First-principles data

* O3-NaScO2, [0001], [1-100] shear strain component = +2.25%: DD-RSH-CAM photon energy at which the absorption coefficient reaches 10 μm⁻¹ 8.358 eV, reflectance at 589 nm 7.283 %, optical constant n at 589 nm 1.739, extinction coefficient κ (λ = 589 nm) 0.000, optical constant n at 193 nm 1.961, extinction coefficient κ (λ = 193 nm) 0.000
* MnTe2 (manganese ditelluride) (#64), under biaxial strain of -0.8% in the (001) plane: HSE06 maximum local spin moment 3.847 μB; vs experimental value: unstrained MnTe2 (cubic, Pa-3): ordered moment = 5 μB (for Mn, 4.2 K)
* La2Pd4Sn3Si (#115): r2SCAN ρ 8.313 g/cm^3, average nearest-neighbor distance ⟨dNN⟩ 2.779 Å, cell parameter a 4.542 Å, lattice parameter c 10.53 Å, d_avg (Sn site to first-shell neighbours) 2.637 Å
* MgHgPb2As4 (#82): GAM shear modulus (VRH average) 17.46 GPa, Hill-averaged Young's modulus 44.57 GPa, C11 47.92 GPa, C12 25.94 GPa, C13 25.58 GPa, C33 49.13 GPa
* NbCo2Pt (#225): LAK density of states within about 0.2 eV of the Fermi energy 0.679 states/eV per atom, mean Fermi speed 3.944 10⁵ m/s, spin polarization P close to the Fermi level -3.02 %, maximum local spin moment 2.040 μB
* Nb8Pb (#139): HSE06 calculated energy band gap 0.00 eV
* CuCo4NiGa2 (#166): PBEsol average volume per atom 11.0 Å^3/atom
* Cs3In3As2 (#166): PET-MAD-S 1.6 (machine-learned potential) average volume per atom 34.9 Å^3/atom
* In4BAs3Sb2 (Cm), -1% biaxial strain in the (001) plane: SG4 average volume per atom 26.5 Å^3/atom
* Cu3Ag3In2 (#166), under biaxial strain of -1.5% in the (10-10) plane: r2SCAN half-trace of the in-plane stress tensor (compression negative) -1.877 GPa
* BaMn2NP (Cmcm): HSE06 (remark: not the ground state; doubtful: the result may owe much to the strain of another method's geometry) magnetic moment per atom 1.26 Bohr magnetons per atom
* C4H10Se (P21), at 2 GPa: r2SCAN+D3(BJ) average volume per atom 8.1 Å^3/atom
* Y2Co2CIn2 (#12): PBEsol average volume per atom 18.1 Å^3/atom
* Cd4SnSiO8 (P2/m), at 3 GPa: r2SCAN (remark: doubtful) orientationally averaged effective hole mass (harmonic average) 5.475 m_0
* Sr4As2ClBr (#74): PET-MAD-S 1.6+D3(BJ) (machine-learned potential) heat of formation -1.94 eV per atom
* Fe3Pb (#194), cell parameters taken from Fe3Sn: PBEsol calculated energy band gap 0.00 eV